Calculated properties

We ran SevenNet-l3i5 (machine-learned potential) on Sc₂Zn₂Zr₃ (R3m, No. 160) (remark: without LO-TO splitting) and found that its highest-frequency Γ mode without LO–TO splitting is 179 1/cm.

We ran LDA on the (101̄1) surface of Au₂In₂Sn (P3̄m1, No. 164) (10.1 Å film) and found that its work function is 4.63 eV.

We ran MACE-MPA-0 (machine-learned potential) on Ba3YHf2O9 (P-3m1) and found that its shear modulus (VRH average) is 56.55 GPa, its Hill Young's modulus EH is 146.6 GPa, its c11 is 195.1 GPa, its c12 is 80.52 GPa, its c13 is 84.21 GPa and its c33 is 193.1 GPa.

We ran PBE0 on a neutral Sb vacancy (site 3 of 5) in BiSb5Te9 (P3m1) (45-atom cell) and found that its computed widest DOS gap near the Fermi level EF is 0.312 eV, its computed highest occupied to lowest unoccupied eigenvalue gap is 0.000 eV and its maximum local spin moment is 0.126 μ_B.